- monoclinic Sn5PbTe6 (space group C2/m): WC ΔE_f -0.3 eV per atom
- BaSr2SnO (space group P4/mmm): MACE-MPA-0+D3(BJ) (machine-learned potential) softest optical mode frequency at q = 0 (negative if unstable) 62.25 1/cm
- tetragonal GaCu2AgTe4 (space group I-42m): WC electronic DOS in a window of about ±0.2 eV centered on the Fermi energy 0.612 states/eV per atom
- Sc4NiAu2Ga (space group R-3m): r2SCAN+rVV10 electronic DOS in a window of about ±0.2 eV centered on the Fermi energy 0.600 states/eV per atom